pristine Cu(111), reaction Ru(tmm)(CO)3 → Ru(tmm)(CO)2* + CO* (Ru(tmm)(CO)3 = tricarbonyl(trimethylenemethane)ruthenium) at a full inhibitor layer of pivalic acid (bound by tBuCOOH → C5H9O2* + ½ H2; 3.4 per nm²), less one molecule per cell,, A = 1.48 nm² per cell; r²SCAN+rVV10 (remark: an unconfirmed saddle; the inhibitors move aside, over an unknown barrier); Bader charge on the reacting Cu atom in the transition state 0.14 e; Bader charge on the reacting Ru atom in the transition state 0.61 e; Bader charge on the reacting C atom in the transition state 0.76 e